Within HSE06 on r2SCAN+rVV10 geometries, a substrate-free Hf0.5Zr0.5O2 film with a thickness of 4 cation layers, cut parallel to the (101) plane of the polar Pca21 crystal (c-axis polarization, alternating hafnium and zirconium planes, uptake of 3 H2O per face, negative face gaining 1 H⁺ from the positive face, both per 37 Å² cell) (remark: not checked against measurements; the bare film is only metastable; sensitive to the arrangement of H) is found to have an IE shift vs. bare film (from bulk Ev, avg. of both faces) of -0.11 eV.